Calculations on a Si dangling bond (backed by three Si, a centre of the Pb family) with N in place of the Si near the interface of Si2N2O/Si(001) (0.9 Å deep in Si, measured from interface 1) with TASK (remark: one site in one model; one charge is only metastable; the same calculation in HSE06 missed its lab check) yield an E_t − E_v (-1/-2), Si of 1.03 eV.
With optB88-vdW on rev-vdW-DF2 geometries, we obtain for an ordered monolayer of the amine C4H11N (R-NH2 → RNH2*, R = butyl) on pristine (111) facet of Rh (remark: not checked against measurements; a small difference, which magnifies errors) a grafting energy per additional molecule between grafting densities of 4.02 and 4.60 nm⁻² (negative = favourable) of -0.8 eV and a grafting energy per additional molecule between grafting densities of 4.60 and 5.36 nm⁻² (negative = favourable) of -1.1 eV.
With r2SCAN ΔSCF, we obtain for a Zn atom (neighbours O at 1.90, 1.92, 1.95 and 2.33 Å; nearest metal Zn at 2.81 Å; 2.64 Å from the defect) at an O vacancy (charge +2; the missing O was bonded to 2 In and 2 Zn; nearest metals In at 2.4 Å, In at 2.5 Å, Zn at 2.6 Å, Zn at 2.6 Å and Zn at 3.4 Å) in amorphous indium-zinc oxide (1:5 In:Zn) (remark: not checked against measurements; a learned potential made the glass; without the cell's charged background, about 0.2 eV higher per unit of positive charge) a core-electron binding energy shift ΔCEBE of Zn 2p from the Zn mean in the defect-free film of 0.40 eV.
Calculations on rutile GeO2 (P42/mnm) doped with W on 2.08% of the Ge sites (7.5×10²⁰ cm⁻³) (neutral dopants in periodic images, cell of undoped host at r2SCAN, D_2h, no SOC) with TASK on r2SCAN geometries (remark: not checked against measurements; another form is close in energy, and other methods may prefer it; other states lie between the host-like edges) yield a theoretical gap between occupied and unoccupied bands of the doped supercell at the sampled k-points of 0.397 eV.
Calculations on the reaction Ru(Me-amd)2(CO)2* → Ru(CH3NC(CH3)NCH2)(Me-amd)(CO)2* + H* on Al-terminated RuAl(100) precovered with 13.6 H per nm² (1.61 nm² cell, Me-amd: N,N'-dimethylacetamidinate) with RPBE//rev-vdW-DF2 (remark: it binds differently on the clean surface) yield a ΔE_TS relative to the clean surface (gas-phase reference for both) of -1.02 eV.
With DFT-r2SCAN, we obtain for N at the O position in bixbyite In2O3 [No. 206] (net magnetization 1 μB (q = +2), 0 μB (q = +1)) (remark: one charge is never the lowest (negative U); such values missed their lab check) a ΔE_rel at q = +2, initial geometry q = +1 of 0.98 eV, an electron–phonon coupling strength (Huang–Rhys factor) in charge state +2, from the geometry of charge state +1 of 27, a 1D effective phonon energy ħΩ, charge +2, +2/+1 CCD of 32 meV, a ΔE_rel at q = +1, initial geometry q = +2 of 1.13 eV, an electron–phonon coupling strength (Huang–Rhys factor) in charge state +1, from the geometry of charge state +2 of 30 and a 1D effective phonon energy ħΩ, charge +1, +2/+1 CCD of 33 meV.
Calculations on an O atom (neighbours Ga at 1.85 Å (which has 4 O), Ga at 1.86 Å (4 O), In at 2.21 Å (4 O)) in amorphous indium-gallium oxide (2:1 In:Ga) (undefected host, quenched structure no. 1, broadening width 1 eV, energies corrected to reproduce the experimental peak in ZnO) with r2SCAN with a full core hole (remark: such values missed their lab check; a learned potential made the glass) yield an oxygen K-edge XAS onset (0.25 Mb cross-section threshold) of 532.48 eV, a center of gravity of the O K-edge absorption from 528 to 548 eV of 538.54 eV, an energy position of peak 1 of 3 in the O K-edge X-ray absorption near-edge structure of 534.6 eV, a photon energy of O K-edge absorption peak 2 of 3 of 537.2 eV and a position of the 3rd of 3 oxygen K-edge X-ray absorption peaks of 545.1 eV.
With HISS, we obtain for the F-As pair (F_{N}–As_{N}) in α-GaN (total magnetization (μB): 0 for q = +2, 1 for q = +1, metastable minimum for q = +2) (remark: one charge is never the lowest (negative U); from an extrapolated curve; such values missed their lab check) a ΔE_rel at q = +1, initial geometry q = +2 of 1.50 eV.